When ordered Hg0.6Zn0.4S (space group Imm2) is calculated with Stillinger-Weber (force field) (remark: without LO-TO splitting), the top zone-centre optical mode is 437 cm-1.